Simulation summary

PbYBi3Si3O13 in P63 | r2SCAN meta-GGA | net magnetic moment μ: 0.00 μB per atom